Co2 Cs2 O5 in P$\bar{3}$c1, No. 165 / r2SCAN meta-GGA / energy relative to competing phases 96 meV/atom